[PBEsol ΔSCF on r2SCAN+rVV10 geometries] pristine (-111) facet of m-ZrO2, Ga atom (bonded to 3 C, and to O of the surface) of intact adsorbed GaMe3, surface coverage 0.75 nm⁻² (remark: not checked against measurements): Ga 2p3/2 BE shift vs. Ga with 3 C neighbors in gaseous Me3Ga = -1.64 eV
[r2SCAN with HSE06 band edges] zirconium silicate (ZrSiO4) in I41/amd, #141, Ag_Si (remark: such peaks were too low in GaN): peak photon energy emitted if electron capture by the -1 charge state is radiative = 2.63 eV